## orthorhombic Pm2NpN4 (space group Pbam)
r2SCAN results
density-of-states mass of conduction electrons: 2.7 m_e
electron effective density of states (Nc) at 300 K: 1.1e+20 cm^-3
E(next same-spin CB) − E(lowest CB): 0.00 eV
effective hole mass: 8.4 m_e
valence band DOS mass: 8.3 m_e
VB effective density of states at 300 K: 6e+20 cm^-3

## rhombohedral Fr4CdBi2 (space group R-3m)
r2SCAN+rVV10 results
density-of-states mass of conduction electrons: 0.19 m_e
electron effective density of states (Nc) at 300 K: 2.2e+18 cm^-3
ΔE to next CB: 1.41 eV
effective hole mass: 1.1 m_e
valence band DOS mass: 2.3 m_e
VB effective density of states at 300 K: 8.8e+19 cm^-3